Calculated properties

Within r2SCAN+rVV10, perovskite (SrTiO3)_8 containing 1 substitutional Hf at Ti positions (stress-free, space group R3, pseudocubic axes a ≤ b ≤ c) (remark: not checked against measurements) is found to have a lattice constant a of 3.925 Å, a lattice constant b of 3.925 Å, a lattice constant c of 3.925 Å, a volume per formula unit of 60.46 Å³, a mean bond angle at the anions that join octahedra of 168.5 degrees and a largest deviation of a cell angle from 90° of 0.1 degrees.
Within r²SCAN, AlN in No. 186 (wurtzite structure, under a constant hydrostatic pressure of 8 GPa, in tension along [0001], other stresses relaxed, stress and strain counted from the hydrostatic state) is found to have a distance between the Al-N neighbours that the load stretches most (at 12.5% tensile strain) of 2.043 Å, a distance between the Al-N neighbours that the load stretches most (at 15% tensile strain) of 2.103 Å, a distance between the Al-N neighbours that the load stretches most (at 17.5% tensile strain) of 2.182 Å, a distance between the Al-N neighbours that the load stretches most (at 20% tensile strain) of 2.276 Å and a distance between the Al-N neighbours that the load stretches most (at 22.5% tensile strain) of 2.401 Å.
The etch reaction Ir(s) + 2 HCl(g) + 2 CO(g) → IrCl2(CO)2(g) + H2(g) of crystalline Ir in Fm-3m was studied in r2SCAN+rVV10 (remark: a structure isn't fully relaxed), where its overall reaction energy per atom removed equals -0.45 eV.
interstitial H at the coincidence interface of RuAl(110) with Ti(0001) (one solute atom per 1.26 nm², matched at 10:18 surface cells, rotated by 5.3°, Ti strained by -2.2% and -4.2%) was studied in r²SCAN (remark: not checked against measurements; an idealized interface, with no sites tried inside the Ti), where its segregation energy from an interstitial site in bulk RuAl (negative if bound) (most stable site) equals -0.84 eV.
Within PBEsol, Sr3Ti2O7:Ba (Ruddlesden-Popper structure, 4 Ba in place of Sr per 2 f.u.) (lowest arrangement found, stress-free, space group Fmm2, the ideal Ruddlesden-Popper cell's axes a ≤ b, single domain at 0 K and fixed strain) (remark: the same calculation in r2SCAN+rVV10 missed its lab check; functionals disagree over twofold along one direction; functionals disagree on whether it's polar; the cell is polar, so this may be a frozen ferroelectric's response) is found to have a mean static permittivity of 123, a static permittivity along a of 170, a static permittivity along b of 170 and a static permittivity along c of 28.5.
one Rh atom on free-standing graphene with a single C vacancy whose 3 rim atoms are replaced by N (at the transition state for passing through) was studied in r2SCAN+rVV10, where its distance from the sheet's mid-plane equals 0.84 Å, its Bader charge of Rh equals 0.78 e, its Hirshfeld moment of Rh equals 0.00 μB, its net spin moment equals 0 μB, its shortest Rh-N distance equals 1.80 Å and its shortest Rh-C distance equals 2.29 Å.
A pair made of S at a substitutional site and B at a substitutional site (S_Si–B_Si) in Si (charge 0, spin 1/2, about C3v symmetry, nucleus: Si with 1 S at 2.33 Å and 3 Si at 2.34 to 2.37 Å, 4.37 Å from the atom with the most spin, mean of 3 alike) was studied in HSE06 (remark: probably depends on the cell's size; the isotropic part lacks core polarization), where its principal ²⁹Si hyperfine value (smallest in size) equals 0.15 MHz, its principal ²⁹Si hyperfine value (middle in size) equals 0.24 MHz and its principal ²⁹Si hyperfine value (largest in size) equals -11.7 MHz.
Cl loss from gas-phase GeCl3(OCH2CF3)⁺ to give rearranged GeCl2(OCH2CF3)⁺ was studied in ωB97M-V//ωB97X-D3(BJ) (remark: not checked against measurements), where its dissociation energy at 0 K equals 1.06 eV.
Within rev-vdW-DF2, O* + HI* → I* + OH* on Mo(110) is found to have a I-H distance in the transition state (breaking bond) of 1.75 Å, a H-O distance in the transition state (forming bond) of 1.74 Å, a magnitude of the transition state's imaginary frequency (rigid slab) of 389 cm-1, a net Bader charge on the adsorbate in the transition state of -1.08 e and a zero-point correction to the forward barrier of -0.03 eV.
layered hexagonal GaN doped with 8.33 cat% Sc, held flat (clamped to the wurtzite phase's (0001) plane at 0% biaxial strain, one quasi-random Ga44Sc4N48 cell) was studied in PBEsol (remark: not checked against measurements), where its energy relative to the wurtzite film equals 488.6 meV per formula unit.
Within r²SCAN, interstitial Ru (Ru_i) in α-quartz GeO2 (remark: this charge state isn't settled) is found to have a Bader charge of the Ru atom (defect charge +4) of 1.94 e and a Bader charge of the Ru atom (defect charge +3) of 1.55 e.
Within r²SCAN, a substitutional Au impurity at the Hf site (Au_Hf) in monoclinic HfO2 in No. 14 (net spin 1 μB at charge -4 and 0 μB at charge -5) (remark: it has rearranged away from the named sites; one charge is never the lowest (negative U); an unsure charge correction; such values missed their lab check) is found to have a relaxation energy (charge -4, from the geometry of charge -5) of 1.10 eV, a Huang Rhys factor (charge -4, from the geometry of charge -5) of 50, an effective phonon energy (charge -4, along the -4/-5 configuration coordinate) of 18 meV, a relaxation energy (charge -5, from the geometry of charge -4) of 1.36 eV, a Huang Rhys factor (charge -5, from the geometry of charge -4) of 54 and an effective phonon energy (charge -5, along the -4/-5 configuration coordinate) of 21 meV.
N-doped amorphous In-Zn-O (one N_O, In:Zn = 1:1) (at an O site originally bonded to Zn at 1.87 Å, Zn at 1.95 Å, In at 2.03 Å) was studied in r²SCAN (remark: a learned potential made the glass; not checked against measurements, and a related check on crystals missed; a single hole may be bound too weakly; one site in one model), where its transition level below conduction band (+1/0) equals 0.60 eV, its transition level below conduction band (0/-1) equals -0.03 eV, its transition level above valence band (+1/0) equals 0.39 eV and its transition level above valence band (0/-1) equals 1.02 eV.
Within harmonic transition-state theory on optB88-vdW//rev-vdW-DF2, the surface reaction CH3C_ads → CH3_ads + C_ads over Ru(10-11) (remark: the same calculation in rev-vdW-DF2 missed its lab check on barriers) is found to have a log10 of the forward rate constant in s⁻¹ (200 °C) of -0.7, a log10 of the forward rate constant in s⁻¹ (300 °C) of 1.7, a log10 of the forward rate constant in s⁻¹ (400 °C) of 3.4 and a log10 of the backward rate constant in s⁻¹ (300 °C, per site at unit coverages) of 1.5.
Within LAK + Boltzmann transport with a constant mean free path, Cu4NaS4 in No. 164 (r2SCAN structure) (remark: the same calculation in r2SCAN missed its lab check; so anisotropic that a polycrystal's value can lie far from the mean; numerically unsure, as it hardly conducts in one direction) is found to have an ordinary weak-field Hall coefficient at 295 K (negative if electron-like) (field along a) of 6.75 ×10⁻¹⁰ m³/C, an ordinary weak-field Hall coefficient at 295 K (negative if electron-like) (field along c) of 10.1 ×10⁻¹⁰ m³/C and an ordinary weak-field Hall coefficient at 295 K (negative if electron-like) (averaged over directions) of 7.87 ×10⁻¹⁰ m³/C.
Within ωB97M-V/SMD//B3LYP-D4, the aqueous cleavage of the Hf-O bond of Hf(OH)3-OZr(OH)3 (a cluster model of doped or mixed HfO2) by F⁻ (3 further explicit waters, etchant at 1 mol/L, a path on which the metal first binds the new group) (remark: this method missed its lab check; includes the metal's uptake of water; the metal may hold too few waters; forms with a further bridge, which can be much lower, were left out) is found to have an electronic energy of the reactant complex relative to the separated reactants of -125.4 kJ/mol, an electronic energy of the first transition state relative to the separated reactants (Hf-F forms) of -105.8 kJ/mol, an electronic energy of the first intermediate relative to the separated reactants (with the bond whole and a new group other than water on the metal) of -187.3 kJ/mol, an electronic energy of the second transition state relative to the separated reactants (2 H transfers) of -129.1 kJ/mol, an electronic energy of the second intermediate relative to the separated reactants (with the bond whole and a new group other than water on the metal) of -183.5 kJ/mol and an electronic energy of the third transition state relative to the separated reactants (Hf-O breaks) of -127.8 kJ/mol.
Interstitial W (W_i) in ordered PbZr0.5Ti0.5O3 in No. 160 was studied in r2SCAN with HSE06 band edges (remark: a lower state may be missing), where its highest stable charge equals 6 e.
The reaction Hf(NO3)4 → Hf(NO3)3* + NO3* on hydroxylated ZrO2(-111) in the monoclinic phase, with 4.5 bridging OH/nm² (1.33 nm² cell) was studied in HSE06-D3(BJ)//r2SCAN+rVV10 (remark: r2SCAN+rVV10 missed its lab check on barriers; a higher saddle may lie on the way), where its transition-state energy (relative to the separated reactants) equals -3.15 eV.
Within HSE06 on r2SCAN geometries, an O atom (bonded to 1 In and 3 Zn; 2.84 Å from the defect) at an O vacancy holding one H (charge +1; as H on metal; the missing O was bonded to 1 Ga and 2 Zn; nearest metals Zn at 1.9 Å, Zn at 2.1 Å, Ga at 2.1 Å, Zn at 2.8 Å and In at 3.3 Å) in am-InGaZnO4 (remark: such values missed their lab check; a learned potential made the glass; includes a lasting rearrangement of the glass) is found to have a quadrupole coupling C_Q of ¹⁷O of -1.54 MHz.
Bis(cyclopentadienyl)ruthenium adsorbed on model SiOCH: methylated a-SiO2, 2.8 Si-CH3 nm⁻², 1.4 OH nm⁻² (1.45 nm² cell) was studied in ωB97M-V//r2SCAN+rVV10 (remark: not checked against measurements; one patch of a glass that a learned potential made; the slab may have a lower form), where its molecular adsorption energy (negative if bound) equals -0.82 eV.
CH3CH2CH3_ad → CH3CH2CH2_ad + H_ad on RhSi(011) (MnP-type, Si-terminated, axes b < a < c) was studied in r2SCAN+rVV10//rev-vdW-DF2 (remark: the same calculation in rev-vdW-DF2 missed its lab check), where its activation barrier from the adsorbed reactant equals 1.13 eV and its energy of the transition state relative to the gas-phase reactant equals 0.72 eV.
Ta-doped antipolar o-ZrO2 (Pbca) with 12.5% Ta and 3.12% compensating vacancies, both as fractions of the cation sites (stress-free, one quasi-random Zr27Ta4O64 cell) was studied in r2SCAN+rVV10 (remark: not checked against measurements), where its energy relative to the polar Pca21 phase equals -12.7 meV per formula unit.
Within transition-state theory with Eckart tunneling on PBE0-D3(BJ)//ωB97X-D3(BJ), the gas-phase reaction H2O + cyclo[CH2SiH2CH2SiH2] → CH3SiH2CH2SiH2OH (second reactant: a molecular model of a carbosilane ring of two Si; surface modeled: a low-k organosilicate) (remark: not checked against measurements) is found to have a log10 of the rate constant in cm³ molecule⁻¹ s⁻¹ (100 °C, high-pressure limit) of -30.6, a log10 of the rate constant in cm³ molecule⁻¹ s⁻¹ (200 °C, high-pressure limit) of -26.9, a log10 of the rate constant in cm³ molecule⁻¹ s⁻¹ (300 °C, high-pressure limit) of -24.5 and a log10 of the rate constant in cm³ molecule⁻¹ s⁻¹ (400 °C, high-pressure limit) of -22.7.
Within ωB97X-D3(BJ), gaseous dioxane (name: 1,4-dioxane) is found to have a shortest C-H bond length of 1.101 Å, a longest C-H bond length of 1.108 Å, a C-C bond length of 1.521 Å and a C-O bond length of 1.420 Å.